Simulation summary

| Formula | Space group | Theory | Result |
|---|---|---|---|
| monoclinic HfAg3Br2F6 | C2/m | r2SCAN meta-GGA | Ag-4d N(E_F) per eV per Ag atom 0.67; Hf-5d N(E_F) per eV per Hf atom 0.018; Br-4p N(E_F) per eV per Br atom 0.85; F-2p N(E_F) per eV per F atom 0.055 |
| orthorhombic Ga2Zn5Ca | Immm | r2SCAN meta-GGA | Ca-3d N(E_F) per eV per Ca atom 0.26; Zn-3d N(E_F) per eV per Zn atom 0.008; Ga-4s N(E_F) per eV per Ga atom 0.034; Ga-4p N(E_F) per eV per Ga atom 0.36 |
| tetragonal Sn4AuRh | P4/mmm | r2SCAN meta-GGA | Rh-4d N(E_F) per eV per Rh atom 0.39; Au-5d N(E_F) per eV per Au atom 0.10; Sn-5s N(E_F) per eV per Sn atom 0.098; Sn-5p N(E_F) per eV per Sn atom 0.25 |
| La2Zn7In | P-4m2 | r2SCAN meta-GGA | La-5d N(E_F) per eV per La atom 1.48; La-4f N(E_F) per eV per La atom 0.10; Zn-3d N(E_F) per eV per Zn atom 0.012; In-5s N(E_F) per eV per In atom 0.024; In-5p N(E_F) per eV per In atom 0.43 |
| cubic Cd8Pt4Ca3 | Fm-3m | r2SCAN meta-GGA | Ca-3d N(E_F) per eV per Ca atom 0.51; Pt-5d N(E_F) per eV per Pt atom 0.22; Cd-4d N(E_F) per eV per Cd atom 0.009 |
| orthorhombic Mo2VSi6 | C222 | r2SCAN meta-GGA | V-3d N(E_F) per eV per V atom 0.78; Mo-4d N(E_F) per eV per Mo atom 0.51; Si-3p N(E_F) per eV per Si atom 0.039 |
| orthorhombic ZnCu3Ba2 | Fmmm | r2SCAN meta-GGA | Ba-5d N(E_F) per eV per Ba atom 0.95; Cu-3d N(E_F) per eV per Cu atom 0.070; Zn-3d N(E_F) per eV per Zn atom 0.006 |
| orthorhombic Fe14WSi | Cmmm | r2SCAN meta-GGA | W-5d N(E_F) per eV per W atom 0.69; Fe-3d N(E_F) per eV per Fe atom 0.52; Si-3p N(E_F) per eV per Si atom 0.16 |
| rhombohedral NbTi3S8 | R-3m | r2SCAN+rVV10 | Ti-3d N(E_F) per eV per Ti atom 0.68; Nb-4d N(E_F) per eV per Nb atom 1.28; S-3p N(E_F) per eV per S atom 0.12 |
| tetragonal Al2AgPdLa | P4/nmm | r2SCAN meta-GGA | La-5d N(E_F) per eV per La atom 1.13; La-4f N(E_F) per eV per La atom 0.085; Pd-4d N(E_F) per eV per Pd atom 0.28; Ag-4d N(E_F) per eV per Ag atom 0.075; Al-3p N(E_F) per eV per Al atom 0.64 |
| Mg2In2Bi | P4/mbm | r2SCAN+rVV10 | In-5s N(E_F) per eV per In atom 0.11; In-5p N(E_F) per eV per In atom 0.38; Bi-6s N(E_F) per eV per Bi atom 0.030; Bi-6p N(E_F) per eV per Bi atom 0.53 |
| TbZn3 | Pnma | r2SCAN meta-GGA | Tb-5d N(E_F) per eV per Tb atom 1.00; Zn-3d N(E_F) per eV per Zn atom 0.010 |
| rhombohedral AlZn2Pt4Y | R-3m | r2SCAN meta-GGA | Y-4d N(E_F) per eV per Y atom 0.59; Pt-5d N(E_F) per eV per Pt atom 0.22; Zn-3d N(E_F) per eV per Zn atom 0.014; Al-3p N(E_F) per eV per Al atom 0.27 |
| HfZrTiNi2Pd2As4 | Pm | r2SCAN meta-GGA | As-4p N(E_F) per eV per As atom 0.056 |
| Y2Mg7 | R-3m | r2SCAN meta-GGA | Y-4d N(E_F) per eV per Y atom 1.69 |
| orthorhombic Al2Ga3Ca3 | Cmcm | r2SCAN meta-GGA | Ca-3d N(E_F) per eV per Ca atom 0.23; Ga-4s N(E_F) per eV per Ga atom 0.025; Ga-4p N(E_F) per eV per Ga atom 0.31; Al-3p N(E_F) per eV per Al atom 0.15 |